First-principles data

Task: estimate the optB88-vdW//r²SCAN+rVV10 result for bis(ethylcyclopentadienyl)ruthenium adsorbed on a full inhibitor layer of hexamethyldisilazane (bound by SiMe3(NHSiMe3) → Si2C6H18N* + ½ H2; 1.9 per nm²) on clean (0001) surface of ruthenium (surface cell area 1.57 nm²) (remark: not checked against measurements).
Answer: molecular adsorption energy (negative if bound) -0.92 eV

Task: estimate the r²SCAN molecular dynamics result for the recoil ejection of Cl from the surface of Si(111) with an on-top H monolayer (one per top Si) plus an additional 5.2 HCl per nm² (topmost Cl, bonded to 1 surface Si atom, initial velocity along the outward normal, 1.15 nm² supercell, T = 0 K) (remark: this method missed its lab check on differences between elements' cohesive energies; from the kinematics of one elastic head-on hit from behind, so not a sputtering threshold).
Answer: minimum He projectile energy E_min for the threshold recoil 16.3 eV, minimum Ne projectile energy E_min for the threshold recoil 6.42 eV, minimum Ar projectile energy E_min for the threshold recoil 5.96 eV, minimum Kr projectile energy E_min for the threshold recoil 7.11 eV, minimum Xe projectile energy E_min for the threshold recoil 8.87 eV and threshold electron energy for knock-on ejection 88.3 keV